Computed values

## SrZn$_2$As$_2$(0001) [P-3m1] on germanium selenide (001) [Pnma]
r2SCAN+rVV10 with HSE06 band edges results
valence offset (film less substrate): 0.22 eV
conduction offset (film less substrate): -0.02 eV

## gallium phosphate (0001) [P3$_1$21] grown on CaMg$_2$Sb$_2$(0001) [P-3m1]
r2SCAN+rVV10 results
work of separation: 2.30 J/m²
shortest distance across: 1.94 Å
interface dipole: 1.82 eV

## In$_x$Al$_{1-x}$P (x = 0.125)/In$_x$Al$_{1-x}$P (x = 0.75) heterostructure, (001) orientation, at the in-plane lattice constant of GaAs
HSE06+SOC results
electron barrier from the first layer into the second: 0.353 eV
hole barrier from the first layer into the second: -0.300 eV
theoretical first layer's gap: 1.949 eV
theoretical second layer's gap: 2.002 eV

## tungsten diphosphide (111) [Cmc2$_1$] grown on diiridium phosphide (111) [Fm-3m]
r2SCAN+rVV10 results
work of separation: 3.10 J/m²
shortest distance across: 2.20 Å
contact potential: -0.40 eV